r2SCAN with semicore states predicts that a Zn atom (bonded to 4 O at 1.94 to 2.03 Å) in amorphous indium zinc oxide with an atomic In:Zn ratio of 1:5 (quenched structure 5, no defects) (remark: such values missed their lab check; a learned potential made the glass) has a ⁶⁷Zn quadrupolar coupling constant C_Q of 10.5 MHz.
LAK on r2SCAN geometries predicts that a Zn atom (bonded to 4 O at 1.92 to 2.06 Å) in amorphous gallium zinc oxide with an atomic Ga:Zn ratio of 1:5 (quenched structure 7, no defects) (remark: such values missed their lab check; a learned potential made the glass) has a ⁶⁷Zn quadrupolar coupling constant C_Q of -12.8 MHz.
HSE06 on r2SCAN geometries predicts that a Zn atom (bonded to 4 O; 3.46 Å from the defect) at an O vacancy holding one H (charge -1; as H on metal; the missing O was bonded to 3 In and 1 Zn; nearest metals In at 1.6 Å, In at 2.0 Å, Zn at 2.3 Å, In at 2.7 Å and In at 3.6 Å) in amorphous indium zinc oxide with an atomic In:Zn ratio of 1:3 (remark: such values missed their lab check; a learned potential made the glass; it may ionize in a larger cell; metals trap two of the electrons, and in HSE06 such forms are almost never as stable as charge +1) has a ⁶⁷Zn quadrupolar coupling constant C_Q of 25.8 MHz.
HSE06 on r2SCAN geometries gives a Zn atom (bonded to 4 O; 2.84 Å from the defect) at an O vacancy (charge 0; the missing O was bonded to 1 Ga and 3 Zn; nearest metals Zn at 1.4 Å, Ga at 1.7 Å, Zn at 2.5 Å, Zn at 2.7 Å and Zn at 2.8 Å) in amorphous Ga-Zn oxide (Ga:Zn = 1:2) (remark: such values missed their lab check; a learned potential made the glass) a ⁶⁷Zn quadrupolar coupling constant C_Q of -18.5 MHz.